Calculated properties

* Li5Ni2Fe5O12 (space group Cm): r2SCAN+U volume 8.9 Å³/atom
* B$_{3}$C$_{16}$CuN$_{16}$Zn$_{2}$ (space group Cm), without spin polarization: r2SCAN+rVV10 volume 15.1 Å³/atom
* WTe2 (space group Pmn21): optB86b-vdW volume 26.1 Å³/atom
* NPtScTi$_{2}$ (space group I4/mcm): r²SCAN volume 14.4 Å³/atom
* Al$_{5}$Sb$_{3}$Te$_{3}$ (space group Pmm2): r2SCAN+rVV10 volume 30.6 Å³/atom
* Sr4AlSn5O16 (space group Cm): r²SCAN volume 14.9 Å³/atom
* BiGeLa (space group Cmcm): r²SCAN volume 28.8 Å³/atom
* AgBa$_{3}$Cu (space group C2/m): r2SCAN+rVV10 volume 41.1 Å³/atom